Calculations on orthorhombic nickel tin phosphide (Ni2SnP) (space group Pnma, #62) (r2SCAN structure, axes b < c < a) with HSE06 yield a G/A (ballistic) across (111) of 0.573 ×10¹⁵ S/m².
With r²SCAN, we obtain for tetragonal calcium gold silicide (CaAu2Si2) (space group I4/mmm, #139) (r2SCAN structure) a G/A (ballistic) across (001) of 0.549 ×10¹⁵ S/m², a G/A (ballistic) across (100) of 0.485 ×10¹⁵ S/m², a G/A (ballistic) across (110) of 0.473 ×10¹⁵ S/m², a G/A (ballistic) across (101) of 0.493 ×10¹⁵ S/m² and a G/A (ballistic) across (111) of 0.476 ×10¹⁵ S/m².
With TASK, we obtain for Heusler LiAg2In (space group Fm-3m) (remark: not checked against measurements) a G/A (ballistic) across (001) of 0.797 ×10¹⁵ S/m², a G/A (ballistic) across (110) of 0.767 ×10¹⁵ S/m², a G/A (ballistic) across (111) of 0.793 ×10¹⁵ S/m² and a ballistic conductance per area, mean over all planes of 0.784 ×10¹⁵ S/m².
With LAK, we obtain for YRh4B4 (space group P42/nmc) (r2SCAN structure) a G/A (ballistic) across (001) of 0.453 ×10¹⁵ S/m², a G/A (ballistic) across (100) of 0.564 ×10¹⁵ S/m², a G/A (ballistic) across (110) of 0.539 ×10¹⁵ S/m², a G/A (ballistic) across (101) of 0.570 ×10¹⁵ S/m² and a G/A (ballistic) across (111) of 0.559 ×10¹⁵ S/m².